First-principles data

formula & space group & system & method & remark & result \\
\hline
C1 Hf2 N1 Ti2 & Pm, #6 & vanadium on the Hf site (next to 2 C and 1 N), 25% V & LDA & - & density of states within about 0.4 eV of the Fermi energy 0.555 states/eV per atom \\
1T-TiTe2 & P-3m1 & under -1.6% of biaxial strain in the (0001) plane & r2SCAN+rVV10 & - & density of states within about 0.4 eV of the Fermi energy 0.452 states/eV per atom \\
Au3 Ni3 Sn2 & R-3m, #166 & - & vdW-DF-cx & - & density of states within about 0.4 eV of the Fermi energy 0.487 states/eV per atom \\
Ge2 Pt3 & Cmcm, #63 & - & r2SCAN & - & density of states within about 0.4 eV of the Fermi energy 0.358 states/eV per atom \\
NbRuCuAl & Pmmm & neutral Cu vacancy, 32-atom cell & PBEsol & - & density of states within about 0.4 eV of the Fermi energy 0.570 states/eV per atom \\
MgAlB4 & Immm & neutral Mg vacancy, 24-atom cell & rev-vdW-DF2 & - & density of states within about 0.4 eV of the Fermi energy 0.198 states/eV per atom \\
C1 Ca1 Na4 S1 & P-6m2, #187 & Cl on the S site, 1 in 4 & LDA & - & density of states within about 0.4 eV of the Fermi energy 0.144 states/eV per atom \\
Fe3 O4 & Fd-3m, #227 & Mn on the Fe site (4-fold site), 1 in 12 & r2SCAN & not the ground state & density of states within about 0.4 eV of the Fermi energy 0.594 states/eV per atom; spin polarization P close to the Fermi level -43.00 %; total spin moment ms of the cell 56.37 μ_B; largest atomic spin magnetic moment 4.368 μ_B \\
Mo3 Nb1 S5 Se3 & P3m1, #156 & neutral Se-on-S antisite defect (site 3 of 5), 36-atom cell & PBE+D3(BJ) & - & density of states within about 0.4 eV of the Fermi energy 0.201 states/eV per atom \\
ZrSeTe & P-6m2 & neutral Se vacancy, 24-atom cell & LDA & - & density of states within about 0.4 eV of the Fermi energy 0.501 states/eV per atom \\
Cr2 P3 W1 & P-6m2, #187 & - & r2SCAN & - & density of states within about 0.4 eV of the Fermi energy 0.491 states/eV per atom \\
La1 Pt5 & P6/mmm, #191 & neutral interstitial B atom, 36-atom cell & PBEsol & - & density of states within about 0.4 eV of the Fermi energy 0.655 states/eV per atom \\